Compound	Space group	System	Functional	Result
rhombohedral Co1 Mo2 Ni1 Si2	R3m	Zn dopant on a Si site (Zn_Si) (4-fold site), site fraction 1/8	r2SCAN	lattice constant a 3.894 Å; lattice constant c 19.36 Å; mean distance from the doped site to its 4 nearest neighbours 2.468 Å; change in volume per atom 0.269 %
MgScMoO4	Imma	Ta substituting for Mo, 25% Ta	r2SCAN	lattice constant a 5.672 Å; lattice constant b 6.387 Å; lattice constant c 8.864 Å; mean distance from the doped site to its 6 nearest neighbours 2.067 Å; change in volume per atom 0.719 %